W(110) with a terrace F density of 0.9 per nm², etch step *WOF2 + *F → WOF3(g) (the W is an adatom, and takes F from the terrace), cell area 1.13 nm² / transition-state theory on r2SCAN+rVV10 (remark: not checked against measurements; the products lie above the transition state; the saddle may be that of another motion) / log10 of the rate constant for crossing the barrier (in s⁻¹) at 25 °C 0.3 / log10 of the rate constant for crossing the barrier (in s⁻¹) at 250 °C 6.0 / log10 of the rate constant for crossing the barrier (in s⁻¹) at 600 °C 9.1
bare InP(110) surface, reaction H2S → SH* + H* (dissociative adsorption), surface supercell of 1.47 nm² / transition-state theory on HSE06-D3(BJ)//r2SCAN+rVV10 (remark: r2SCAN+rVV10 missed its lab check on barriers) / log10 k (s⁻¹) for barrier crossing from the adsorbed state, 400 °C 6.6